Computed values

Formula, Symmetry, Functional, Enthalpy of formation [eV atom⁻¹]
SrNiF6, R-3m, r2SCAN, -2.74